First-principles data

According to r²SCAN, Ti4NiRu3 (Pmmm, No. 47) has a volume of 14.2 Å³ per atom. According to r²SCAN, Y3IrIn5 (P-62m, No. 189) has a permittivity at 633 nm (ε1) of 5.9 and a permittivity at 633 nm (ε2) of 20. According to r²SCAN shifted to the HSE06 gap, RbIO3 (Pmn21) has an onset of direct absorption at 1 per μm of 3.88 eV, a calculated onset above band gap of 0.04 eV, an onset of direct absorption at 10 per μm of 4.50 eV, a direct absorption at 589 nm of 0.00 per μm and an efficiency of an ideal solar cell 0.5 μm thick by direct absorption of 0.1 %. According to r²SCAN+rVV10, Ag(NH3)I (P2_1/m, No. 11) has an electrons per atom (filled shells, I 5p) of 5.5 and a band centre from the valence band top (filled shells, I 5p) of -1.99 eV.